| compound | space group | functional | remark | E_form [eV per atom] |
|---|---|---|---|---|
| tetragonal Ni4ZrP2 | P4_2/mnm | MACE-MPA-0 (machine-learned potential) | - | -0.81 |
| tetragonal TiGeO4 | I4_1/a | HSE06 | - | -2.32 |
| orthorhombic aluminum monosulfide | Pnnm | PET-MAD-S 1.6 (machine-learned potential) | - | -0.99 |
| monoclinic BaAs2P | C2/m | PET-OMAD-S (machine-learned potential) | - | -0.64 |
| trigonal TlHgRbCl6 | P312 | OFR2 | doubtful: it includes the strain energy of another functional's geometry | -1.08 |
| tetragonal AlRh2Mg | P4/mmm | WC | doubtful: it includes the strain energy of another functional's geometry | -0.81 |
| rhombohedral AuNi2PtSc4 | R-3m | SevenNet-0 (machine-learned potential) | - | -0.77 |
| triclinic Li4Si2Se3S3 | P1 | LDA | - | -1.00 |
| rhombohedral Cu5Mo | R32 | PET-OMat-S (machine-learned potential) | - | 0.29 |
| monoclinic Ta2Ti2C3 | C2/m | rMS-RPBEl | doubtful: it includes the strain energy of another functional's geometry | -0.80 |
| PdBiSe | P213 | optB88-vdW | - | -0.34 |
| tetragonal CuAgSc4 | P4/mmm | PBEsol | - | -0.15 |
| monoclinic Ge4Sn5SiC6 | Cm | r2SCAN | - | 0.60 |
| rhombohedral Co6Nb4Ta3 | R-3m | PET-OMat-S (machine-learned potential) | - | -0.22 |
| orthorhombic NiCr4 | Fmmm | PBEsol | - | 0.04 |
| cubic CrRb3H6 | Fm-3m | r2SCAN | - | -0.28 |
| Sc2Pd4Zn3 | C2/m | r2SCAN | - | -0.74 |
| monoclinic In7P4As3 | Cm | HSE06 | - | -0.34 |
| tetragonal Hg3SnSe4 | I-42m | WC | - | -0.23 |
| Sr3TaNbO8 | R3m | r2SCAN | - | -3.21 |
| tetragonal TaZrAlO6 | P4_2nm | MACE-MPA-0 (machine-learned potential) | - | -3.20 |
| hexagonal Al3PtHf3Ge2 | P-62m | HSE06 | doubtful: it includes the strain energy of another functional's geometry | -0.72 |
| monoclinic Hf4SSe6Te | Cm | r2SCAN+D3(BJ)-ATM | - | -1.52 |
| tetragonal Ir5Mo4Mg | P4/mmm | r2SCAN+SOC | doubtful: it includes the strain energy of another functional's geometry | -0.33 |